Calculated properties

Compound & Space group & Case & Method & Remark & Surface energy σ [J/m²] \\
\hline
cubic HfCrRuAl(110) slab & F$\bar{4}$3m & 6.6 Å film & DFT (r2SCAN) & - & 2.39 \\
tetragonal Sc$_{4}$Ni$_{5}$Zn(110) slab & P4/mmm & 8.8 Å film & DFT (PBEsol) & - & 1.39 \\
orthorhombic TiCo$_{5}$(100) slab & Cmmm & 7.0 Å film & DFT-LDA & doubtful: it includes the strain energy of another functional's geometry & 3.22 \\
anticotunnite Li$_{2}$O(010) slab & - & 7.7 Å film & rigid-ion Morse (force field) & - & 0.99 \\
orthorhombic Ca$_{2}$CdAsSb(100) slab & Cmc2$_{1}$ & 8.8 Å film & PET-MAD-S 1.6 (machine-learned potential) & - & 0.87 \\
monoclinic Ba$_{2}$CaWO$_{6}$(010) slab & C2/m & 8.8 Å film & WC & doubtful: it includes the strain energy of another functional's geometry & 1.12 \\
tetragonal TiVC(110) slab & I$\bar{4}$2d & 4.8 Å film & WC & doubtful: it includes the strain energy of another functional's geometry & 3.28 \\
Nb8Ir & I4/mmm & (100) surface, 4.8 Å film & MACE-MPA-0 (machine-learned potential) & - & 2.40 \\